Simulation summary

1. Bi2O2Se (space group I4/mmm, tetragonal), substitutional Ru on the Bi site, 3.85% Ru substitution: r2SCAN meta-GGA calculated largest eigenvalue gap in the neighborhood of the Fermi level 0.636 eV, calculated energy gap between occupied and unoccupied states 0.636 eV
2. AgCo2GaF8 (space group Cmmm, orthorhombic), neutral H interstitial defect, calculated in a cell of 24 atoms: GGA-PBEsol (remark: not the ground state) net spin magnetization integrated over the cell 11 μB, largest single-site spin moment (m_max) 2.438 μB
3. CaMg5AlIn (space group C2/c, monoclinic): PET-MAD-S 1.6 (machine-learned potential) heat of formation -0.13 eV per atom
4. Cd8S7Se (space group P3m1), neutral Se-on-S antisite (site 1 of 7), 48-atom cell: r²SCAN-L calculated largest eigenvalue gap in the neighborhood of the Fermi level 1.079 eV, calculated energy gap between occupied and unoccupied states 1.079 eV
5. WMn2Ga (space group Fm-3m, cubic), (110) surface, film thickness 8.3 Å: r2SCAN meta-GGA magnetic moment per atom 1.41 μ_B/atom
6. CoSn8 (space group P-62m, hexagonal), (10-10) surface, film thickness 20.8 Å: r2SCAN meta-GGA surface energy 0.25 J/m²
7. Pt2CoPdNi4Si4 (space group I4mm, tetragonal): GGA-PBEsol electronic DOS in a window of about ±0.4 eV centered on the Fermi energy 0.381 states/eV per atom, shear modulus (VRH average) 72.68 GPa, Young's modulus (Voigt–Reuss–Hill average) 197.0 GPa, maximum phonon frequency at Γ (simulation cell) 463.7 cm⁻¹, PtPdNi2Si2–PtCoNi2Si2 mixing energy (P4mm endmembers as reference) -1.932 meV per atom, Poisson's ratio (Voigt–Reuss–Hill average) 0.355
8. Ba4Zn3Ge (space group Pmm2, orthorhombic), neutral Zn on the Ge site, calculated in a cell of 32 atoms: HSE06 hybrid DFT electronic DOS in a window of about ±0.4 eV centered on the Fermi energy 0.737 states/eV per atom
9. Cr4Fe5 (space group I4/mmm, tetragonal), (100) surface, film thickness 8.3 Å: GGA-PBEsol (remark: doubtful) surface energy 3.16 J/m²
10. Nb2WSe4S2 (space group Cm): r²SCAN+D3(BJ) (remark: doubtful: the cell and its end members may not have kept one structure) Nb2WSe6–Nb2WS6 mixing energy (C2/m endmembers as reference) -7.679 meV per atom
11. Rb2CrF5 (space group P4/mmm, tetragonal), neutral vacancy on the Cr sublattice, 32-atom supercell, referenced to the pure elements: r²SCAN+rVV10 formation energy E_f 11.10 eV
12. SrAgIn (space group P-62m, hexagonal), (10-10) surface, film thickness 13.5 Å: r2SCAN meta-GGA surface energy 0.72 J/m²
13. Ba2SrB2O6 (space group R-3m, rhombohedral), substitutional Y on the Sr site, 1 in every 4 substituted: v2-sregTM (remark: doubtful) net spin magnetization integrated over the cell 0.193 μB, largest single-site spin moment (m_max) 0.004 μB
14. ScHf5C6 (space group C2/m, monoclinic), (010) surface, film thickness 4.9 Å: EV93 electronic DOS in a window of about ±0.2 eV centered on the Fermi energy 0.504 states/eV per atom
15. spinel ZnGa2O4 (space group Fd-3m, cubic), substitutional As on the O site, 1 in every 16 substituted: r2SCAN meta-GGA cell parameter a 8.490 Å, average nearest-neighbor distance at the 4-coordinate dopant site 2.349 Å, lattice volume change on a per-atom basis 5.941 %
16. MgPb2HgSe4 (space group I-42m, tetragonal): r2SCAN meta-GGA mean atomic volume 33.5 Å3/atom
17. HfZrSn2S8 (space group C2/m), neutral Hf interstitial, 24-atom cell: r2SCAN meta-GGA (remark: doubtful: a label or description may not fit the structure that was computed) calculated energy gap between occupied and unoccupied states 0.000 eV
18. Mg3Ni2In2 (space group R-3m, rhombohedral), neutral Ni on the Mg site (14-fold site), 28-atom supercell, referenced to the pure elements: PET-OMat-S (machine-learned potential) formation energy E_f 0.31 eV
19. ordered W0.75Mo0.25 (space group Fm-3m, cubic): GGA-PBEsol (remark: doubtful) electronic DOS in a window of about ±0.4 eV centered on the Fermi energy 0.565 states/eV per atom
20. Zr2TaC2 (space group C2/c, monoclinic): r2SCAN meta-GGA cell parameter a 5.591 Å, unit-cell parameter b 9.949 Å, c 5.581 Å
21. Ti2ZnAl (space group P4/mmm, tetragonal): GGA-PBEsol minimum optical phonon frequency ω_min at the Γ point (imaginary modes negative) 161.2 cm⁻¹
22. K3ScH2F4 (space group C2/m, monoclinic): r2SCAN meta-GGA (remark: doubtful) m_e* 7.13 m_e
23. W3VS4Se4 (space group Cm, monoclinic), neutral vacancy on the W sublattice (site 1 of 3), 24-atom supercell, referenced to the pure elements: r²SCAN+D3(BJ) formation energy E_f 5.32 eV
24. LiTl (space group Pm-3m), (110) surface, 12.1 Å film: GGA-PBEsol (remark: doubtful) electronic DOS in a window of about ±0.2 eV centered on the Fermi energy 0.372 states/eV per atom